Calculated properties

trigonal Cl2 Mn1 in P-3m1 was studied in r²SCAN+U+rVV10, where its Mn–Cl nearest-neighbor distance equals 2.54 Å.